Computed values

PBEsol on HSE06 geometries predicts that N substituting for O next to W substituting for In in monoclinic IGZO (InGaZnO4) in P2/m, no. 10 (Ga and Zn ordered in rows, charge +1, spin 1/2, on the In site with 6 O at a mean 2.19 Å and the O site with 1 Ga and 3 In at a mean 2.15 Å, about Cs symmetry, nucleus: O with 1 W at 2.02 Å, 1 Zn at 2.04 Å and 2 In at 2.22 to 2.23 Å, 2.02 Å from the atom with the most spin, mean of 2 alike) (remark: sensitive to the k-mesh) has an a_iso(¹⁷O) of -11.9 MHz, an A_dip(¹⁷O) (A∥ = A_iso + 2A_dip) of -3.18 MHz and a net spin within the atom's Voronoi cell of 0.037 electrons.
HSE06 gives an H interstitial near the interface of fully strained Al0.25Ga0.75As on GaAs(001) (7.0 Å deep in GaAs (interface 2), coordination 1 As + 1 Ga in charge state +1, 1 Ga in charge state -1) (remark: one site in one model; its depth differs with its charge; this method missed its lab check) a disproportionation energy U_eff for 2 D^q → D^(q+1) + D^(q−1), q = 0 of -0.87 eV.
r2SCAN+rVV10 predicts that Mo(CO)6 on an otherwise clean Al(111) surface (undissociated, 0.91 molecules/nm²) (remark: at best metastable, as a reacted form is lower in r2SCAN+rVV10; some Bader basins are ill defined) has a Bader net charge on the adsorbed molecule or its fragments of -0.08 e.
ωB97M-V//ωB97X-D3(BJ) gives the gas-phase protolysis SiH2I2 + HN(CH3)2 → SiHI2N(CH3)2 + H2 (remark: this method missed its lab check on activation energies) an enthalpy barrier at 298 K with respect to the free reactants on the singlet potential energy surface of 111.4 kJ/mol.